Relaxed structures from a DFT study of these cases:
- an O vacancy with added S near the interface of amorphous SiO2 on amorphous InGaZnO4
- an O vacancy near the interface of amorphous SiO2 on amorphous InGaZnO4

They can include metastable forms and reference structures, such as a clean host or a free molecule. Learned potentials proposed many of the starting structures, and made any amorphous part.

A periodic cell (Ga20In20O149SSi35Zn20, charge +3, net moment 1 μB), relaxed in r2SCAN:
245
Lattice="11 0 0 0 11 0 0 0 26.3236" pbc="T T T"
O 7.609 9.996 0.243
Si 9.297 10.122 0.153
O 4.722 10.307 0.153
O 6.734 1.921 0.257
O 9.746 0.593 0.5
Zn 8.84 2.209 0.549
O 4.683 3.764 0.494
O 1.53 7.538 0.525
Ga 6.273 0.223 0.719
Zn 0.446 5.857 0.663
O 2.188 2.571 0.793
In 5.378 5.809 0.84
O 2.062 10.48 0.83
O 9.525 6.054 1.057
O 6.606 7.49 1.135
O 9.984 9.077 1.222
In 8.58 7.616 1.901
Ga 0.907 8.775 1.899
Zn 3.005 3.934 2.011
In 1.896 1.046 2.219
O 9.076 3.223 2.184
O 1.069 4.77 2.241
O 6.067 10.888 2.499
O 4.319 5.429 2.645
Zn 4.613 9.444 2.611
O 2.731 8.499 2.815
Ga 10.707 3.631 2.883
O 0.001 7.517 3.109
O 6.045 2.889 3.163
O 0.739 10.283 3.172
O 3.514 10.974 3.336
O 0.499 2.064 3.414
Zn 7.885 2.483 3.466
O 3.186 2.587 3.477
Zn 3.688 7.03 3.696
O 8.166 8.59 3.698
Ga 5.573 4.556 3.762
Zn 7.401 10.328 3.842
O 7.031 5.674 3.92
Zn 0.812 5.937 3.92
In 5.033 1.269 3.989
Ga 2.272 9.853 4.14
O 5.157 8.283 4.204
O 8.569 0.843 4.269
O 10.367 4.537 4.525
In 10.662 0.61 4.68
Zn 6.846 7.446 4.85
In 9.985 8.2 4.791
O 2.453 6.178 4.937
Ga 2.555 2.235 5.177
O 6.175 10.943 5.275
O 1.768 0.586 5.441
O 4.803 4.616 5.446
In 8.412 4.949 5.357
O 7.299 3.16 5.618
O 2.688 9.034 5.704
O 10.596 9.848 5.803
O 4.272 1.925 5.948
O 8.619 6.97 5.856
Zn 5.028 9.36 5.908
O 0.231 7.004 6.107
O 1.867 3.586 6.284
Zn 10.865 3.656 6.329
Ga 3.176 4.98 6.255
In 7.901 1.22 6.378
O 10.104 1.849 6.354
Ga 1.953 7.522 6.467
Ga 5.639 3.488 6.715
O 6.208 7.956 6.857
O 9.424 4.764 7.29
In 2.017 10.485 7.254
O 3.195 6.446 7.399
Ga 10.021 6.608 7.49
O 4.28 10.153 7.549
O 8.138 10.476 7.502
Ga 4.53 0.973 7.662
O 6.149 1.841 7.662
Zn 10.009 9.821 7.651
O 6.505 4.867 7.767
O 3.986 3.931 7.898
Ga 7.516 8.766 7.885
Zn 5.35 6.586 8.025
O 1.603 8.605 8.171
O 2.772 1.25 8.288
Zn 10.361 1.653 8.348
O 9.228 8.093 8.293
O 8.492 2.203 8.511
Ga 2.413 3.053 8.464
O 0.319 10.98 8.482
Ga 7.954 4.016 8.619
O 0.416 6.103 8.733
O 0.57 3.21 8.754
In 2.296 6.938 9.373
Ga 6.855 1.434 9.455
O 4.39 7.604 9.455
Ga 10.802 4.646 9.648
O 6.845 9.014 9.601
O 5.071 0.67 9.71
In 4.787 9.587 9.711
Zn 4.917 4.191 9.79
O 8.97 4.894 9.905
Zn 0.901 9.575 9.935
O 6.63 3.216 10.082
O 3.178 3.054 10.26
O 3.453 5.592 10.587
O 6.251 5.933 10.557
O 2.829 10.046 10.664
In 3.093 1.079 10.784
O 10.251 10.228 10.763
In 8.326 9.493 10.939
O 7.643 0.637 10.96
O 1.364 7.973 11.067
Ga 7.959 5.811 11.184
Ga 4.787 6.771 11.236
O 0.567 4.909 11.313
O 9.751 2.472 11.413
Zn 2.439 4.245 11.583
Ga 10.481 0.806 11.706
O 8.973 7.268 11.669
O 1.224 1.397 11.835
In 7.729 2.591 11.921
O 4.787 8.522 12.008
In 0.174 6.828 12.338
Zn 10.687 3.732 12.607
O 7.768 4.617 12.595
In 2.714 8.902 12.645
O 3.613 0.978 12.874
O 5.742 2.591 12.949
O 7.575 9.381 12.896
O 4.587 5.866 13.071
O 9.931 10.953 13.345
O 2.186 6.913 13.41
O 2.551 4.216 13.488
Zn 8.554 7.808 13.577
Ga 5.767 9.063 13.562
Si 4.981 1.329 13.666
In 6.037 4.513 13.709
O 10.384 5.404 13.668
O 10.453 8.309 13.688
O 1.38 10.137 13.749
O 5.914 0.016 13.753
Zn 7.914 0.119 13.777
In 1.733 1.39 13.89
Si 3.133 5.677 13.883
O 8.249 2.017 14.028
O 10.903 2.538 14.095
Si 10.826 9.81 14.125
O 6.669 7.606 14.449
O 4.091 8.985 14.538
Si 9.524 2.462 14.962
O 4.476 1.808 15.118
Si 9.902 5.379 15.206
O 8.733 6.533 15.376
O 3.534 5.708 15.482
O 9.24 3.951 15.55
O 6.413 5.16 15.567
Si 7.106 6.597 15.651
O 10.381 9.958 15.687
O 1.683 1.335 15.879
Si 4.041 9.259 16.146
O 9.682 1.456 16.205
O 0.133 5.726 16.183
O 7.88 10.604 16.356
O 5.374 10.124 16.459
O 2.688 9.973 16.625
Si 9.473 10.917 16.62
Si 4.667 2.031 16.707
O 4.299 3.582 16.876
Si 3.632 5.01 16.919
Si 2.271 0.492 17.09
O 6.176 1.553 17.093
O 6.836 7.231 17.119
O 4.254 7.92 17.078
Si 6.523 10.962 17.209
O 3.66 1.174 17.61
O 2.231 5.063 17.67
Si 0.679 5.598 17.689
Si 5.474 7.357 17.962
O 4.849 5.725 18.075
O 9.79 10.71 18.174
O 1.272 0.479 18.349
O 0.712 7.073 18.353
O 10.752 4.573 18.518
S 6.004 4.566 18.837
O 6.619 10.526 18.758
Si 10.832 0.586 19.067
O 10.215 2.077 19.16
O 5.83 8.077 19.344
Si 10.505 3.545 19.747
Si 1.292 7.37 19.833
O 2.751 8.081 19.805
Si 5.954 9.629 19.93
O 3.281 3.884 20.284
O 4.423 10.031 20.268
O 1.466 5.931 20.532
O 10.952 10.972 20.539
Si 4.789 4.312 20.631
O 0.298 8.343 20.649
O 0.821 3.421 20.673
O 9.28 4.091 20.681
Si 1.957 4.487 21.035
O 4.655 5.86 21.028
Si 3.365 9.036 20.978
O 6.772 9.775 21.295
Si 0.579 9.767 21.396
O 2.178 9.917 21.609
O 5.446 3.338 21.716
O 4.055 8.104 22.135
Si 9.003 4.037 22.278
Si 4.901 6.742 22.345
O 6.476 7.032 22.441
O 7.828 2.99 22.603
O 2.229 4.67 22.61
O 6.126 0.963 22.7
O 8.892 8.123 22.847
O 10.896 9.802 22.838
Si 6.801 10.477 22.783
Si 6.304 2.553 22.876
O 8.571 5.484 22.932
O 10.364 3.615 23.031
O 8.385 10.699 23.101
Si 7.878 6.937 23.212
Si 9.447 9.534 23.455
O 4.44 5.78 23.59
O 6.114 9.559 23.906
Si 2.962 5.144 23.957
O 5.806 3.01 24.36
Si 10.642 3.517 24.626
O 2.267 6.43 24.681
O 7.603 6.965 24.823
O 0.774 2.401 24.896
O 2.963 3.796 24.865
O 9.652 9.46 25.045
O 2.808 9.153 25.087
O 3.038 0.994 25.197
O 9.174 3.226 25.296
O 10.939 4.996 25.264
Si 2.284 2.438 25.495
In 8.737 5.328 25.649
In 6.188 8.505 25.637
Si 2.71 7.631 25.692
Si 3.137 10.521 25.933
Si 5.972 3.26 25.966
O 6.901 4.588 26.245
O 4.266 7.318 26.162

A periodic cell (Ga20In20O149SSi35Zn20, charge +1, net moment 1 μB), relaxed in r2SCAN:
245
Lattice="11 0 0 0 11 0 0 0 26.3236" pbc="T T T"
O 6.94 4.564 0.028
O 4.815 10.303 0.043
Si 9.363 10.096 0.122
O 7.672 9.983 0.201
O 9.832 0.559 0.47
O 6.801 1.904 0.477
O 1.565 7.513 0.516
Zn 8.909 2.157 0.612
O 4.712 3.748 0.599
Zn 0.479 5.819 0.628
Ga 6.33 0.167 0.749
O 2.225 2.546 0.768
O 2.171 10.474 0.821
In 5.418 5.817 0.902
O 9.567 6.047 1.017
O 6.644 7.499 1.142
O 10.032 9.041 1.188
In 8.628 7.596 1.893
Ga 0.93 8.726 1.915
Zn 3.031 3.911 2.011
In 1.926 1.025 2.205
O 9.096 3.234 2.2
O 1.093 4.756 2.229
O 6.064 10.799 2.507
O 4.327 5.427 2.675
Zn 4.625 9.397 2.687
O 2.728 8.474 2.834
Ga 10.731 3.622 2.886
O 10.991 7.489 3.104
O 0.751 10.265 3.143
O 6.036 2.858 3.19
O 0.509 2.038 3.381
Zn 7.886 2.472 3.45
O 3.526 10.951 3.351
O 3.186 2.563 3.473
Zn 3.685 7.01 3.738
O 8.178 8.559 3.682
Ga 5.573 4.529 3.784
O 7.034 5.643 3.91
Zn 0.811 5.921 3.934
Zn 7.416 10.299 3.864
In 5.044 1.234 4.022
O 8.574 0.833 4.239
O 5.153 8.244 4.245
Ga 2.262 9.853 4.153
O 10.384 4.526 4.523
In 10.655 0.612 4.67
In 9.978 8.185 4.794
O 2.445 6.151 4.949
Zn 6.852 7.421 4.854
Ga 2.551 2.218 5.177
In 8.421 4.926 5.349
O 6.187 10.924 5.29
O 1.758 0.567 5.428
O 4.792 4.599 5.456
O 7.292 3.155 5.627
O 2.673 9.024 5.705
O 10.563 9.847 5.787
O 8.622 6.944 5.852
Zn 5.045 9.357 5.942
O 4.255 1.907 5.952
O 0.231 6.994 6.095
O 10.1 1.841 6.338
O 1.858 3.57 6.278
Zn 10.859 3.636 6.346
Ga 3.165 4.964 6.272
In 7.912 1.212 6.367
Ga 1.944 7.523 6.489
Ga 5.636 3.482 6.729
O 6.212 7.957 6.885
O 9.425 4.753 7.283
In 1.998 10.48 7.266
O 3.199 6.439 7.404
Ga 10.004 6.603 7.469
O 8.125 10.481 7.529
O 6.133 1.825 7.642
O 4.248 10.146 7.572
Ga 4.504 0.966 7.685
Zn 10.005 9.821 7.655
O 6.491 4.879 7.759
O 3.973 3.926 7.903
Ga 7.508 8.768 7.921
Zn 5.304 6.595 8.006
O 1.59 8.587 8.152
O 2.745 1.261 8.281
O 9.222 8.087 8.282
Zn 10.358 1.642 8.357
O 8.48 2.207 8.489
Ga 2.398 3.053 8.478
O 0.317 10.966 8.479
Ga 7.933 4.013 8.614
O 0.407 6.104 8.713
O 0.556 3.226 8.766
Ga 6.842 1.429 9.416
In 2.264 6.972 9.383
O 4.377 7.604 9.465
Ga 10.771 4.67 9.64
O 6.842 9.011 9.639
O 5.039 0.687 9.7
In 4.776 9.593 9.735
Zn 4.894 4.189 9.816
O 8.937 4.947 9.871
O 6.616 3.221 10.036
Zn 0.889 9.64 9.986
O 3.166 3.075 10.268
O 3.381 5.61 10.594
O 6.193 5.882 10.632
O 2.828 10.08 10.693
In 3.081 1.106 10.836
O 10.248 10.3 10.834
O 7.586 0.636 10.922
In 8.322 9.571 10.968
O 1.353 7.994 11.086
Ga 7.938 5.847 11.172
O 0.469 4.959 11.334
Ga 4.728 6.762 11.255
O 9.691 2.494 11.387
Zn 2.318 4.271 11.536
O 8.924 7.317 11.671
Ga 10.5 0.879 11.777
O 1.216 1.55 11.845
In 7.677 2.557 11.881
O 4.765 8.516 11.993
In 0.141 6.893 12.368
Zn 10.369 3.885 12.582
O 7.831 4.603 12.558
In 2.682 8.908 12.669
O 5.725 2.672 12.832
O 3.575 1.154 12.927
O 7.555 9.45 12.929
O 4.506 5.787 13.069
O 9.903 0.046 13.398
O 2.144 6.848 13.431
O 2.46 4.137 13.473
Ga 5.749 9.117 13.524
Si 4.986 1.457 13.649
Zn 8.522 7.853 13.594
O 5.872 0.113 13.691
In 6.077 4.553 13.669
O 10.251 5.528 13.699
O 10.403 8.393 13.692
O 1.37 10.178 13.661
Zn 7.888 0.154 13.862
In 1.781 1.958 13.855
Si 3.077 5.604 13.921
O 8.164 2.067 14.053
O 10.778 2.693 14.061
Si 10.851 9.894 14.105
O 6.621 7.598 14.367
O 4.069 9.069 14.456
Si 9.439 2.539 14.97
O 4.612 2.104 15.087
Si 9.794 5.448 15.246
O 6.4 5.182 15.526
O 3.471 5.59 15.499
O 8.66 6.623 15.475
O 9.114 4.018 15.563
Si 7.008 6.651 15.649
O 10.475 10.043 15.691
O 1.748 1.705 15.828
Si 4.005 9.47 16.041
O 9.672 1.525 16.2
O 0.067 5.696 16.188
O 5.39 10.287 16.271
O 7.934 10.61 16.306
O 2.655 10.264 16.387
Si 9.52 10.97 16.599
Si 4.797 2.181 16.706
Si 2.304 0.75 16.968
O 6.292 1.598 16.999
Si 3.644 5.049 17.03
O 6.611 7.327 17.049
Si 6.55 -0.001 17.121
O 4.524 3.703 17.085
O 4.124 8.242 17.061
O 3.74 1.288 17.523
O 2.143 4.819 17.596
Si 0.67 5.498 17.665
Si 5.232 7.423 17.91
O 4.49 5.998 18.041
O 1.289 0.685 18.219
O 9.838 10.757 18.153
O 0.791 6.99 18.294
O 10.675 4.578 18.549
O 6.578 10.524 18.66
Si 10.898 0.632 19.029
O 10.197 2.071 19.246
O 5.731 8.112 19.296
S 6.313 3.302 19.429
O 2.779 8.132 19.685
Si 10.471 3.559 19.79
Si 1.37 7.336 19.755
Si 5.938 9.64 19.862
O 3.297 3.775 20.336
O 4.434 10.076 20.296
O 0.145 10.93 20.445
O 1.631 5.934 20.493
O 0.346 8.284 20.579
O 0.801 3.472 20.692
Si 4.846 3.992 20.741
O 9.255 4.088 20.741
Si 3.427 8.975 20.918
Si 2.005 4.467 21.03
O 4.932 5.599 20.952
O 6.805 9.789 21.21
Si 0.652 9.695 21.339
O 2.238 9.77 21.659
O 4.139 7.928 21.948
O 5.12 3.2 22.132
Si 5.006 6.587 22.21
Si 8.947 3.971 22.322
O 6.56 6.959 22.392
O 7.69 3.005 22.593
O 2.207 4.669 22.619
Si 6.83 10.392 22.741
O 6.144 0.866 22.805
O 10.911 9.767 22.751
O 8.956 8.043 22.865
Si 6.232 2.455 23.037
O 10.295 3.466 23.048
O 8.611 5.414 23.05
O 8.414 10.622 23.059
Si 7.909 6.887 23.236
Si 9.492 9.48 23.42
O 4.48 5.739 23.517
O 6.174 9.4 23.817
Si 3.017 5.116 23.929
O 5.888 2.843 24.574
Si 10.653 3.457 24.629
O 2.336 6.393 24.69
O 7.603 6.931 24.84
O 0.825 2.376 24.871
O 3.037 3.769 24.851
O 9.731 9.449 25.008
O 2.861 9.124 25.077
O 3.083 0.975 25.157
O 10.964 4.949 25.227
O 9.203 3.175 25.345
Si 2.335 2.417 25.471
In 8.754 5.278 25.642
In 6.207 8.482 25.624
Si 2.756 7.605 25.693
Si 3.209 10.508 25.9
Si 6.028 3.213 26.141
O 4.308 7.296 26.179

A periodic cell (Ga20In20O149SSi35Zn20, charge +2), relaxed in HSE06:
245
Lattice="11 0 0 0 11 0 0 0 26.3236" pbc="T T T"
O 4.759 10.351 0.037
Si 9.3 10.109 0.125
O 6.74 1.929 0.248
O 7.613 9.998 0.234
O 9.761 0.582 0.397
Zn 8.867 2.197 0.483
O 4.692 3.77 0.463
O 1.533 7.565 0.528
Ga 6.27 0.227 0.7
Zn 0.433 5.886 0.673
O 2.191 2.582 0.78
In 5.36 5.805 0.834
O 2.142 10.531 0.826
O 9.516 6.088 1.062
O 6.628 7.458 1.073
O 9.979 9.085 1.21
In 8.57 7.647 1.885
Ga 0.901 8.759 1.939
Zn 2.966 3.943 2.037
O 9.09 3.218 2.119
In 1.909 1.054 2.218
O 1.046 4.778 2.242
O 6.035 10.878 2.47
O 4.316 5.422 2.637
Zn 4.59 9.455 2.685
O 2.703 8.511 2.837
Ga 10.692 3.624 2.867
O 10.984 7.517 3.12
O 0.737 10.3 3.139
O 6.027 2.875 3.189
O 0.479 2.052 3.379
Zn 7.877 2.464 3.364
O 3.499 10.983 3.376
O 3.161 2.578 3.472
Zn 3.66 7.03 3.711
O 8.146 8.586 3.674
Ga 5.55 4.542 3.777
Zn 7.391 10.342 3.826
O 7.006 5.645 3.921
In 5.022 1.265 4.01
Zn 0.777 5.93 3.953
O 8.553 0.866 4.228
O 5.132 8.27 4.213
Ga 2.233 9.876 4.161
O 10.33 4.521 4.505
In 10.627 0.629 4.665
Zn 6.83 7.431 4.827
In 9.947 8.184 4.788
O 2.434 6.171 4.945
Ga 2.529 2.223 5.174
In 8.396 4.937 5.342
O 6.163 10.958 5.263
O 1.727 0.583 5.437
O 4.77 4.604 5.455
O 7.263 3.186 5.667
O 2.636 9.042 5.71
O 10.547 9.85 5.74
O 8.607 6.946 5.83
O 4.237 1.917 5.94
Zn 5.046 9.379 5.914
O 0.217 7.004 6.101
O 1.829 3.588 6.233
O 10.057 1.848 6.332
Zn 10.833 3.638 6.326
Ga 3.139 4.964 6.263
In 7.875 1.234 6.352
Ga 1.934 7.528 6.487
Ga 5.617 3.495 6.73
O 6.201 7.969 6.867
O 9.39 4.771 7.285
In 1.982 10.483 7.261
O 3.181 6.437 7.402
Ga 10.003 6.604 7.474
O 4.244 10.162 7.55
O 8.122 10.481 7.454
Zn 9.991 9.829 7.602
Ga 4.49 0.979 7.652
O 6.104 1.844 7.666
O 6.435 4.856 7.833
O 3.924 3.913 7.893
Ga 7.507 8.783 7.879
Zn 5.303 6.619 7.997
O 1.608 8.585 8.168
O 2.743 1.244 8.277
Zn 10.333 1.637 8.332
O 9.209 8.093 8.253
O 8.447 2.206 8.513
Ga 2.385 3.029 8.502
O 0.299 10.955 8.46
Ga 7.938 4.017 8.61
O 0.547 3.213 8.742
O 0.401 6.103 8.73
In 2.281 6.943 9.38
Ga 6.807 1.467 9.457
O 4.373 7.623 9.467
Ga 10.795 4.649 9.646
O 6.826 9.066 9.586
O 5.034 0.677 9.712
In 4.753 9.605 9.666
Zn 4.903 4.2 9.759
O 8.963 4.869 9.905
Zn 0.871 9.581 9.947
O 6.6 3.23 10.109
O 3.148 3.033 10.278
O 3.477 5.592 10.569
O 6.282 5.982 10.585
O 2.835 10.047 10.691
In 3.106 1.071 10.825
O 10.208 10.237 10.793
In 8.267 9.607 10.922
O 7.588 0.677 10.963
O 1.365 7.952 11.082
Ga 7.979 5.8 11.191
Ga 4.799 6.785 11.227
O 0.568 4.903 11.308
O 9.754 2.447 11.458
Zn 2.449 4.27 11.584
Ga 10.484 0.79 11.743
O 9.016 7.218 11.696
O 1.233 1.345 11.873
In 7.736 2.591 11.919
O 4.771 8.506 12.043
In 0.163 6.814 12.337
Zn 10.709 3.712 12.619
O 7.766 4.6 12.595
In 2.703 8.874 12.628
O 3.627 1.007 12.912
O 7.564 9.386 12.874
O 5.769 2.59 13.001
O 4.599 5.866 13.078
O 2.201 6.916 13.428
O 9.95 10.933 13.394
O 2.569 4.233 13.487
Zn 8.561 7.819 13.544
Ga 5.77 9.056 13.567
Si 5 1.331 13.699
In 6.048 4.525 13.699
O 10.412 5.384 13.685
O 10.461 8.289 13.714
O 5.921 0.012 13.777
Zn 7.922 0.116 13.786
O 1.393 10.098 13.777
In 1.733 1.336 13.913
Si 3.15 5.683 13.888
O 8.286 2.005 14.04
O 10.942 2.518 14.123
Si 10.839 9.781 14.154
O 6.721 7.625 14.471
O 4.123 8.986 14.571
Si 9.558 2.441 14.972
O 4.51 1.796 15.158
Si 9.928 5.358 15.214
O 8.763 6.504 15.4
O 3.557 5.697 15.49
O 9.28 3.928 15.569
O 6.429 5.17 15.552
Si 7.144 6.59 15.654
O 10.398 9.929 15.719
O 1.728 1.297 15.898
O 9.712 1.436 16.217
O 0.159 5.712 16.191
Si 4.08 9.252 16.17
O 7.902 10.608 16.394
O 5.4 10.126 16.503
Si 9.498 10.903 16.639
Si 4.687 2.027 16.739
O 2.731 9.954 16.672
O 4.309 3.576 16.903
Si 3.658 5.01 16.924
Si 2.308 0.472 17.117
O 6.194 1.556 17.137
O 6.875 7.207 17.132
O 4.298 7.907 17.088
Si 6.548 10.968 17.239
O 3.682 1.174 17.645
O 2.261 5.083 17.68
Si 0.705 5.596 17.69
Si 5.515 7.342 17.965
O 4.886 5.711 18.082
O 9.823 10.699 18.191
O 1.308 0.455 18.374
O 0.714 7.07 18.356
O 10.791 4.561 18.518
S 6.01 4.559 18.841
O 6.646 10.531 18.784
Si 10.866 0.571 19.077
O 10.265 2.064 19.156
O 5.864 8.073 19.342
Si 10.536 3.533 19.739
Si 1.301 7.37 19.829
O 2.754 8.085 19.8
Si 5.975 9.62 19.935
O 3.292 3.88 20.308
O 4.444 10.014 20.27
O 1.484 5.933 20.521
O 9.292 4.062 20.648
Si 4.804 4.298 20.637
O 10.972 10.966 20.553
O 0.838 3.427 20.683
O 0.314 8.34 20.652
Si 1.968 4.496 21.044
O 4.684 5.843 21.035
Si 3.376 9.029 20.972
O 6.793 9.773 21.294
Si 0.597 9.759 21.404
O 2.195 9.912 21.608
O 5.466 3.314 21.703
O 4.053 8.09 22.122
Si 9.01 4.04 22.243
Si 4.908 6.739 22.344
O 6.473 7.047 22.44
O 7.848 2.984 22.578
O 2.228 4.707 22.612
O 6.158 0.954 22.703
O 8.56 5.495 22.827
O 8.9 8.119 22.805
O 10.916 9.781 22.845
Si 6.833 10.471 22.778
Si 6.33 2.545 22.868
O 10.371 3.656 23.01
O 8.417 10.691 23.084
Si 7.891 6.931 23.176
Si 9.459 9.511 23.442
O 4.437 5.793 23.591
O 6.16 9.541 23.89
Si 2.958 5.174 23.962
O 5.836 3.01 24.345
Si 10.638 3.571 24.606
O 2.273 6.462 24.683
O 7.636 6.947 24.783
O 0.766 2.455 24.888
O 2.955 3.825 24.86
O 9.632 9.405 25.029
O 3.019 1.027 25.15
O 2.805 9.178 25.081
O 9.17 3.274 25.259
O 10.922 5.041 25.253
Si 2.276 2.463 25.486
In 6.204 8.506 25.622
In 8.731 5.347 25.68
Si 2.712 7.664 25.698
Si 3.161 10.561 25.898
Si 5.985 3.267 25.954
O 6.896 4.601 26.234
O 4.264 7.335 26.163

A periodic cell (Ga20In20O149SSi35Zn20, charge +2), relaxed in HSE06:
245
Lattice="11 0 0 0 11 0 0 0 26.3236" pbc="T T T"
O 4.776 10.314 0.028
Si 9.328 10.092 0.101
O 7.638 9.975 0.195
O 6.735 1.908 0.299
O 9.775 0.56 0.421
Zn 8.863 2.165 0.518
O 4.684 3.757 0.513
O 1.565 7.517 0.521
Zn 0.451 5.841 0.634
Ga 6.288 0.186 0.698
O 2.193 2.534 0.758
O 2.153 10.48 0.823
In 5.393 5.793 0.872
O 9.537 6.058 1.035
O 6.648 7.449 1.099
O 10.008 9.053 1.173
In 8.608 7.623 1.874
Ga 0.926 8.738 1.919
Zn 2.999 3.903 2.004
O 9.086 3.215 2.131
In 1.908 1.023 2.207
O 1.063 4.752 2.221
O 6.048 10.844 2.468
O 4.324 5.414 2.655
Zn 4.606 9.431 2.696
O 2.713 8.488 2.841
Ga 10.702 3.612 2.857
O 10.986 7.503 3.105
O 0.743 10.276 3.135
O 6.026 2.864 3.205
O 0.476 2.032 3.359
Zn 7.876 2.461 3.377
O 3.507 10.962 3.367
O 3.161 2.555 3.462
Zn 3.669 7.013 3.726
O 8.165 8.576 3.659
Ga 5.55 4.531 3.796
Zn 7.406 10.329 3.828
O 7.009 5.635 3.924
Zn 0.797 5.917 3.919
In 5.022 1.248 4.011
O 8.556 0.863 4.236
O 5.137 8.256 4.231
Ga 2.239 9.861 4.158
O 10.342 4.52 4.491
In 10.633 0.625 4.663
Zn 6.844 7.429 4.82
In 9.961 8.181 4.779
O 2.426 6.169 4.953
Ga 2.532 2.217 5.17
In 8.407 4.935 5.335
O 6.171 10.947 5.26
O 1.728 0.576 5.428
O 4.763 4.605 5.469
O 7.266 3.191 5.678
O 2.631 9.044 5.719
O 10.521 9.855 5.745
O 8.612 6.945 5.824
O 4.237 1.913 5.936
Zn 5.056 9.381 5.926
O 0.216 7.022 6.111
O 1.825 3.584 6.224
O 10.071 1.848 6.334
Zn 10.836 3.64 6.311
Ga 3.127 4.959 6.272
In 7.885 1.236 6.354
Ga 1.933 7.531 6.493
Ga 5.613 3.497 6.74
O 6.204 7.975 6.88
O 9.402 4.773 7.277
In 1.97 10.491 7.264
O 3.179 6.44 7.408
Ga 9.992 6.614 7.468
O 8.103 10.499 7.498
Zn 9.978 9.836 7.611
O 4.245 10.16 7.562
Ga 4.474 0.98 7.657
O 6.097 1.834 7.655
O 6.426 4.87 7.832
O 3.916 3.916 7.909
Ga 7.494 8.792 7.908
Zn 5.265 6.625 7.968
O 1.614 8.601 8.187
O 2.728 1.251 8.256
Zn 10.341 1.651 8.344
O 9.2 8.1 8.258
O 8.451 2.217 8.492
Ga 2.386 3.022 8.53
O 0.288 10.957 8.472
Ga 7.926 4.021 8.6
O 0.396 6.124 8.731
O 0.552 3.232 8.784
Ga 6.808 1.448 9.42
In 2.263 6.971 9.39
O 4.378 7.616 9.482
Ga 10.773 4.682 9.644
O 6.829 9.052 9.625
O 5.017 0.688 9.723
In 4.749 9.611 9.682
Zn 4.896 4.192 9.792
O 8.938 4.925 9.873
Zn 0.897 9.633 9.996
O 6.606 3.22 10.07
O 3.163 3.042 10.302
O 3.398 5.614 10.598
O 6.215 5.89 10.703
O 2.849 10.086 10.738
O 7.571 0.658 10.922
In 3.144 1.096 10.94
In 8.308 9.619 10.932
O 10.252 10.291 10.865
O 1.381 7.964 11.132
Ga 7.97 5.849 11.17
Ga 4.742 6.775 11.247
O 9.715 2.452 11.441
O 0.46 4.954 11.351
Zn 2.317 4.284 11.525
O 8.955 7.309 11.672
Ga 10.54 0.852 11.825
O 1.26 1.497 11.919
In 7.696 2.566 11.867
O 4.753 8.483 12.056
In 0.147 6.875 12.399
Zn 10.356 3.878 12.607
O 7.883 4.596 12.556
In 2.698 8.861 12.686
O 5.789 2.702 12.911
O 7.525 9.471 12.89
O 3.625 1.234 13.045
O 4.527 5.764 13.107
O 9.943 0.007 13.441
O 2.469 4.119 13.468
O 2.175 6.812 13.521
Ga 5.763 9.116 13.545
Zn 8.525 7.882 13.553
Si 5.046 1.517 13.746
In 6.148 4.607 13.659
O 10.247 5.519 13.732
O 10.399 8.358 13.726
O 1.401 10.091 13.703
O 5.895 0.154 13.81
Zn 7.918 0.162 13.815
In 1.798 2.016 13.888
Si 3.11 5.555 13.937
O 8.207 2.055 14.062
O 10.804 2.69 14.097
Si 10.882 9.846 14.138
O 6.711 7.612 14.407
O 4.118 9.092 14.505
Si 9.467 2.51 14.994
O 4.721 2.24 15.201
Si 9.82 5.415 15.282
O 6.417 5.197 15.544
O 3.551 5.389 15.526
O 9.146 3.982 15.606
O 8.706 6.578 15.589
Si 7.066 6.648 15.689
O 10.524 9.998 15.727
O 1.851 1.778 15.861
Si 4.036 9.504 16.073
O 9.694 1.47 16.206
O 0.137 5.632 16.18
O 2.709 10.327 16.428
O 5.411 10.316 16.362
O 7.986 10.531 16.392
Si 9.57 10.921 16.628
Si 4.914 2.111 16.788
Si 2.34 0.802 17.002
O 6.392 1.55 17.082
Si 3.649 5.081 17.091
O 6.614 7.326 17.074
O 4.13 8.266 17.083
Si 6.626 10.939 17.195
O 4.744 3.705 17.442
O 3.774 1.353 17.591
O 2.178 4.765 17.638
Si 0.691 5.469 17.671
Si 5.247 7.466 17.924
O 4.458 6.056 18.058
O 1.327 0.747 18.244
O 9.916 10.726 18.177
O 0.834 6.963 18.274
O 10.678 4.572 18.542
O 6.606 10.507 18.738
S 5.913 3.758 18.789
Si 10.93 0.653 19.041
O 10.178 2.071 19.208
O 5.739 8.106 19.321
O 2.765 8.099 19.714
Si 10.428 3.551 19.769
Si 1.327 7.36 19.755
Si 5.938 9.619 19.918
O 3.192 3.872 20.326
O 4.426 10.044 20.322
O 0.19 0.004 20.475
O 1.492 5.971 20.546
O 0.308 8.36 20.506
Si 4.746 4.076 20.608
O 0.737 3.472 20.698
O 9.187 4.067 20.685
O 4.989 5.627 20.924
Si 3.406 8.953 20.942
Si 1.888 4.508 21.065
Si 0.64 9.727 21.336
O 6.795 9.757 21.258
O 2.221 9.753 21.671
O 5.279 3.122 21.775
O 4.102 7.899 21.968
Si 4.988 6.577 22.225
Si 8.939 3.989 22.287
O 6.518 6.979 22.441
O 7.722 2.988 22.581
O 2.129 4.675 22.636
O 10.887 9.774 22.736
O 6.13 0.869 22.773
O 8.929 8.067 22.822
Si 6.82 10.398 22.769
Si 6.238 2.461 22.918
O 8.585 5.44 22.948
O 10.299 3.526 23.009
O 8.4 10.641 23.07
Si 7.91 6.897 23.215
Si 9.472 9.487 23.41
O 4.433 5.667 23.464
Si 2.964 5.108 23.936
O 6.159 9.431 23.853
O 5.782 2.932 24.403
Si 10.626 3.502 24.599
O 2.33 6.401 24.689
O 2.977 3.756 24.834
O 7.645 6.938 24.818
O 0.769 2.398 24.866
O 9.699 9.43 24.994
O 3.021 0.969 25.138
O 2.831 9.126 25.076
O 10.929 4.981 25.218
O 9.168 3.223 25.284
Si 2.278 2.408 25.465
In 6.21 8.467 25.624
In 8.733 5.298 25.669
Si 2.747 7.613 25.696
Si 3.174 10.511 25.893
Si 5.966 3.233 25.996
O 6.884 4.572 26.231
O 4.302 7.292 26.157
